We ran r2SCAN on TlHgGe2O7 [Imma, #74] and found that its largest site-resolved magnetic moment is 0.33 μB, its magnetisation μ0M is 0.09 T, its modulus of the electron spin polarization P(EF) is 100 % and its min(E_non-FM) − EFM is 24 meV per magnetic atom. When Ba4GeO [Cmcm] is calculated with r2SCAN (remark: the magnetic order is undecided), the largest site-resolved magnetic moment is 0.06 μB, the magnetisation μ0M is 0.08 T and the modulus of the electron spin polarization P(EF) is 53 %.